At the DFT-r2SCAN level, NiPd14Ag (Amm2) shows a nearest neighbours (Ni–Pd) of 2.70 Å, a nearest neighbours (Pd–Pd) of 2.72 Å and a nearest neighbours (Pd–Ag) of 2.75 Å. According to DFT-r2SCAN, Ba4CaZn (P4/mmm, no. 123) has a nearest neighbours (Ba–Zn) of 3.51 Å, a nearest neighbours (Ba–Ba) of 3.80 Å and a nearest neighbours (Ca–Ca) of 4.17 Å. At the DFT-r2SCAN level, TaFeNi14 (P4/mmm) shows a nearest neighbours (Ni–Ni) of 2.45 Å, a nearest neighbours (Fe–Ni) of 2.50 Å and a nearest neighbours (Ta–Ni) of 2.50 Å. At the r2SCAN+rVV10 level, Cs2S2 (dicesium disulfide) (P4_12_12, no. 92) shows a nearest neighbours (S–S) of 2.11 Å and a nearest neighbours (Cs–S) of 3.45 Å. At the DFT-r2SCAN level, ZrPt9Zn2 (P4/mmm, no. 123) shows a nearest neighbours (Pt–Zn) of 2.72 Å, a nearest neighbours (Pt–Pt) of 2.76 Å and a nearest neighbours (Zr–Pt) of 2.79 Å. At the DFT-r2SCAN level, LaRh3SnB (Cmcm, no. 63) shows a nearest neighbours (Rh–B) of 2.05 Å, a nearest neighbours (Rh–Sn) of 2.56 Å and a nearest neighbours (La–Rh) of 3.06 Å. According to DFT-r2SCAN, MnPd5Au2 (Pbam, no. 55) has a nearest neighbours (Mn–Pd) of 2.76 Å and a nearest neighbours (Pd–Au) of 2.77 Å. According to r2SCAN+rVV10, BiMnIn2Se6 (C2/c) has a nearest neighbours (Mn–Se) of 2.52 Å, a nearest neighbours (In–Se) of 2.58 Å and a nearest neighbours (Bi–Se) of 2.86 Å. According to DFT-r2SCAN, Ba8Au5Ge (I-4) has a nearest neighbours (Ba–Au) of 3.29 Å and a nearest neighbours (Ba–Ge) of 3.30 Å. According to DFT-r2SCAN, argyrodite-type Ag8TiS6 has a nearest neighbours (Ti–S) of 2.27 Å and a nearest neighbours (Ag–S) of 2.46 Å. At the r2SCAN+rVV10 level, C12H10N2PtS2 (C2/c) shows a nearest neighbours (H–C) of 1.08 Å, a nearest neighbours (N–C) of 1.34 Å, a nearest neighbours (C–S) of 1.74 Å and a nearest neighbours (N–Pt) of 2.04 Å. According to DFT-r2SCAN, Ti2Ni9Ir (C2/m, no. 12) has a nearest neighbours (Ni–Ni) of 2.46 Å, a nearest neighbours (Ti–Ni) of 2.50 Å and a nearest neighbours (Ni–Ir) of 2.53 Å. According to r2SCAN+U+rVV10, RbAgMn2Br8 (P-3, no. 147) has a nearest neighbours (Mn–Br) of 2.44 Å, a nearest neighbours (Ag–Br) of 2.68 Å and a nearest neighbours (Rb–Br) of 3.72 Å. According to r2SCAN+rVV10, NbOCl2 (niobium oxydichloride) (C2, no. 5) has a nearest neighbours (Nb–O) of 1.81 Å and a nearest neighbours (Nb–Cl) of 2.44 Å. At the DFT-r2SCAN level, TaGa2 (I4_1/amd, no. 141) shows a nearest neighbours (Ga–Ga) of 2.59 Å and a nearest neighbours (Ta–Ga) of 2.69 Å. At the r2SCAN+rVV10 level, Rb3Tl2PaS6 (C2/m, no. 12) shows a nearest neighbours (Pa–S) of 2.66 Å, a nearest neighbours (Tl–S) of 2.92 Å and a nearest neighbours (Rb–S) of 3.24 Å.